First-principles data

Sn2InLiAs4 (space group I-4, tetragonal) (at 3 GPa) was studied in PBE0@PBE, where its calculated band gap equals 1.59 eV.